compound & space group & functional & result & lab value \\
\hline
Ba₃ZrV₂O₉ (barium zirconium vanadium oxide) & C2, No. 5 & r²SCAN+U & occupation n_5p per Ba atom 5.9; mean energy of the filled barium 5p states measured from the valence band edge -11.34 eV; occupation n_4d per Zr atom 1.9; mean energy of the filled zirconium 4d states measured from the valence band edge -4.05 eV; occupation n_3d per V atom 3.0; mean energy of the filled vanadium 3d states measured from the valence band edge -3.38 eV & - \\
Ba₄GaI₂Br & P2/m, No. 10 & r²SCAN+rVV10 & real part of the relative permittivity at 633 nm 1.1; Im(ε) at 633 nm 4.1 & - \\
Ba₄SrBr₁₀ (barium strontium bromide) & I4/m, No. 87 & r²SCAN+rVV10 & occupation n_5p per Ba atom 6.0; mean energy of the filled barium 5p states measured from the valence band edge -11.14 eV; occupation n_4p per Br atom 5.8; mean energy of the filled bromine 4p states measured from the valence band edge -1.16 eV & - \\
intermetallic HfCuIn₂ & P4/mmm, No. 123 & r2SCAN & average atomic basin volume of hafnium from Bader analysis 16.1 Å³; average atomic basin volume of copper from Bader analysis 16.9 Å³; average atomic basin volume of indium from Bader analysis 21.6 Å³ & - \\
Na₂NdSmS₄ (sodium neodymium samarium sulfide) & P2/m, No. 10 & r2SCAN & energy separation between the two highest valence bands 0.00 eV & - \\
ScMn₄P₂ (scandium manganese phosphide) & P4₂/mnm, No. 136 & r2SCAN & maximum sphere-projected spin moment 2.71 μB; mean spin-splitting energy over the uppermost 1 eV of the occupied bands 0.068 eV; average spin splitting within 1 eV above the conduction band minimum 0.062 eV; total energy of the lowest non-AM ordering minus that of the lowest AM ordering 31 meV per magnetic atom & - \\
Sn2SiS4 & P21/c & r²SCAN+rVV10 & principal EFG component Vzz at the Si site 0.82 ×10²¹ V/m²; EFG asymmetry parameter η at the Si site 0.44 & - \\
sodium manganese carbonophosphate & P2₁/m, No. 11 & r²SCAN+U shifted to the HSE06 gap & nb(589 nm) 1.55; n(589 nm) nearly ⊥ bc 1.61; refractive index n for 589 nm light polarised at 8° to the c axis 1.62 & refractive index = 1.563 (sidorenkite, at 589 nm) \\
intermetallic Y₂Ni₃Cu₄ & Fmmm, No. 69 & r2SCAN & interband part of Im ε(ω) at a photon energy of 0.5 eV 70; interband part of Im ε(ω) at a photon energy of 0.75 eV 61; interband part of Im ε(ω) at a photon energy of 1 eV 48; interband part of Im ε(ω) at a photon energy of 1.25 eV 37; interband part of Im ε(ω) at a photon energy of 1.5 eV 28; interband part of Im ε(ω) at a photon energy of 2 eV 14 & - \\
Ag₆NpCl₁₂ (silver neptunium chloride) & R3̄, No. 148 & r²SCAN+U & intraband plasma frequency 0.63 eV; rms Fermi velocity ⟨v_F²⟩^(1/2) 1.47 ×10⁵ m/s; bulk resistivity × electron mean free path 194 ×10⁻¹⁶ Ω m²; minimum plasma energy ħω_p 0.08 eV; maximum plasma frequency 0.76 eV; product of resistivity and electron mean free path along the most favourable axis 131 ×10⁻¹⁶ Ω m² & - \\
intermetallic Y₃Cu₄Zn₂ & C2/m, No. 12 & r2SCAN & reflectivity (450 nm) 43 %; reflectivity (550 nm) 74 %; reflectivity (633 nm) 79 %; reflectivity (650 nm) 79 % & - \\
intermetallic Ag₅Au₃ & I4̄m2, No. 119 & r2SCAN & electronic density of states N(EF) with SO coupling 0.25 per eV per atom & - \\
Ba₂Au₃SnSb₄ (barium gold tin antimonide) & P4̄m2, No. 115 & r²SCAN+rVV10 & principal EFG component Vzz at the Ba site 1.80 ×10²¹ V/m²; EFG asymmetry parameter η at the Ba site 0.53; Ba NQCC (absolute value) 10.3 MHz; highest nuclear quadrupole resonance frequency of barium 5.37 MHz; principal EFG component Vzz at the Sn site -19.6 ×10²¹ V/m²; EFG asymmetry parameter η at the Sn site 0.00 & - \\
MnFe₂PtN (manganese iron platinum nitride) & P4/mmm, No. 123 & r2SCAN & enthalpy of formation -0.34 eV per atom & - \\
Sr6IrAu3 & P21/c & r2SCAN & density of states at the Fermi level 0.40 per eV per atom & - \\
Zr₃TiS₈ (zirconium titanium sulfide) & R3̄m, No. 166 & r²SCAN+rVV10 & B/G 1.90; longitudinal sound velocity 4.21 km/s; transverse elastic wave velocity vt 2.34 km/s; mean acoustic wave velocity 2.61 km/s; ΘD 275 K; minimum lattice contribution to the thermal conductivity 0.62 W/m-K & - \\
AgIn₄GaSe₈ (silver indium gallium selenide) & P4̄2m, No. 111 & r²SCAN+rVV10 & E above hull 11 meV atom⁻¹; E_coh 3.37 eV per atom; density ρ 5.44 g/cc & - \\
PbCd3Cl8 & R-3m & r²SCAN+rVV10 & E above hull 41 meV atom⁻¹; E_coh 2.86 eV per atom; density ρ 4.37 g/cc; E_form (SOC) -1.370 eV per atom & - \\
Mn6AlP4 & P-6m2 & r2SCAN & principal EFG component Vzz at the Al site 0.43 ×10²¹ V/m²; EFG asymmetry parameter η at the Al site 0.76; Al NQCC (absolute value) 1.54 MHz; highest nuclear quadrupole resonance frequency of aluminum 0.424 MHz & - \\
intermetallic MoRh₂Cu & Pmmn, No. 59 & r2SCAN & enthalpy of formation -0.15 eV per atom & - \\
C₈H₇N₅O₂ & P1̄, No. 2 & r²SCAN+rVV10 & effective mass of electrons 8.00 m0 & - \\
La₂In₅Ge (lanthanum indium germanide) & Pbam, No. 55 & r2SCAN & Ge NQCC (absolute value) 83.9 MHz; highest nuclear quadrupole resonance frequency of germanium 13.9 MHz & - \\
MgCu2-type lanthanum dialuminide & - & r2SCAN & Al–Al nearest-neighbor distance 2.88 angstrom; nearest-neighbour La–Al distance 3.37 angstrom & - \\
BaCaPdSi₃ (barium calcium palladium silicide) & Fmmm, No. 69 & r2SCAN & enthalpy of formation -0.65 eV per atom & - \\